Formula & Space group & Functional & Remark & Result \\
\hline
monoclinic CdTi$_{2}$Br$_{4}$ & C2/m & PBEsol+DMFT & - & largest screened d-shell local moment in the paramagnetic phase 0.225 Bohr magnetons; maximum equal-time d-shell moment 1.607 Bohr magnetons; quasi-particle mass in units of the bare band mass 1.344 \\
KNi2IO6 & R3 & PBEsol+DMFT & not the ground state & largest screened d-shell local moment in the paramagnetic phase 1.877 Bohr magnetons; maximum equal-time d-shell moment 1.919 Bohr magnetons \\